{"formula": "Ta/β-Si3N4(0001) (single adatom, clean surface)", "xc": "r2SCAN+rVV10", "remark": "the surface is metastable, as it has a lower form", "minimum adatom–N distance at the TS of the lowest-barrier hop [Å]": 1.84, "perpendicular height at the transition state for the most favourable hop, referenced to the clean surface's highest atom [Å]": 1.19, "Bader charge in the transition state (TS) of the easiest hop [e]": 1.11, "magnitude of the Hirshfeld atomic spin population N↑ − N↓ of the adatom at the easiest hop's saddle point [μB]": 1.70}